compound  symmetry  system  theory  remark  result
Al2TeO6  P42/mnm  electrons  r²SCAN with spin–orbit coupling  -  thermopower S with 1e+18 carriers/cm³ at 600 K -484 μV K⁻¹; thermopower S with 1e+19 carriers/cm³ at 600 K -290 μV K⁻¹; thermopower S with 1e+20 carriers/cm³ at 600 K -119 μV K⁻¹
orthorhombic BaMgSi  No. 62  n-type conduction  r²SCAN with spin–orbit coupling  The undoped crystal's own electrons and holes change the coefficient by 10 μV/K or more up to 10¹⁸ per cm³ at 300 K, up to 10¹⁹ at 600 K and up to 10²⁰ at 900 K, and the second set's often at heavier doping and lower temperature too. Those values, of which some even have their sign reversed, hang on the gap, and on giving electrons and holes the same relaxation time. r2SCAN usually makes a gap too narrow. HSE06 gives these bands a gap of 0.37 eV  thermopower S with 1e+18 carriers/cm³ at 600 K 30 μV K⁻¹; thermopower S with 1e+19 carriers/cm³ at 600 K -166 μV K⁻¹; thermopower S with 1e+20 carriers/cm³ at 600 K -190 μV K⁻¹; thermopower S with 1e+21 carriers/cm³ at 600 K -75 μV K⁻¹